Simulation summary

Task: estimate the r²SCAN shifted to the HSE06 gap result for AsCsHgO4 [P21/m, #11].
Answer: refractive index at 589 nm at 38° to the c axis 1.78, refractive index along the b axis at 589 nm 1.81 and index of refraction at 21° to the a-axis for a wavelength of 589 nm 1.90

Q: What does r²SCAN with spin–orbit coupling give for sodium hexafluorogallate [R-3, #148]?
A: The r2SCAN band gap with spin-orbit coupling is 7.11 eV.

Task: estimate the r²SCAN+rVV10 result for γ-AsNaSe2.
Answer: splitting of the top two valence bands 0.04 eV

Task: estimate the r2SCAN meta-GGA result for Ta6MoCr [I4/mmm].
Answer: volume 17 A^3/atom

Q: What does HSE06 hybrid DFT give for O13Te2W2Y2 [P-1, #2]?
A: The calculated Eg (direct) is 4.52 eV, the calculated Eg (with SOC) is 4.43 eV and the calculated SOC-corrected minimum direct gap is 4.50 eV.

Task: estimate the r2SCAN meta-GGA result for B4MoV [Immm, #71].
Answer: absolute value of the nuclear quadrupole coupling constant of molybdenum 1.71 MHz, highest ν_NQR(Mo) 0.465 MHz, EFG Vzz (B) 0.30 ×10²¹ V/m², η of the EFG at B 0.17, absolute value of the nuclear quadrupole coupling constant of boron 0.290 MHz and highest ν_NQR(B) 0.146 MHz

Q: What does r2SCAN meta-GGA give for C4La3Ni [C2/m, #12]?
A: The shear modulus μ is 27.6 GPa, the Young's modulus E is 75.2 GPa, the Poisson ratio (ν) is 0.36, the ρ_calc is 6.29 g/cm3, the incompressibility K is 88.7 GPa and the universal anisotropy is 6.8.

Task: estimate the r2SCAN meta-GGA result for Ba2Ag6ZnGa [R-3m].
Answer: C11 82.5 GPa, C12 41.5 GPa, C13 41.8 GPa, C33 68.4 GPa, C44 16.9 GPa and C14 -9.8 GPa

Task: estimate the r2SCAN meta-GGA result for Co2IrPd [P4/mmm].
Answer: product of resistivity and electron mean free path along the least favourable axis 11.9 ×10⁻¹⁶ Ω m² and current spin polarization 33 %

Task: estimate the r2SCAN meta-GGA result for InO8Rb3V2 [P-3m1, #164].
Answer: ΔHf -2.4 eV/atom

Q: What does r²SCAN+rVV10 give for Au4Bi5Ge [C2/m, #12]?
A: The ΔHf is 0.1 eV/atom.

Task: estimate the r²SCAN+rVV10 result for 1T-SSeV.
Answer: distance between the nearest vanadium and sulfur atoms 2.35 Å and distance between the nearest vanadium and selenium atoms 2.50 Å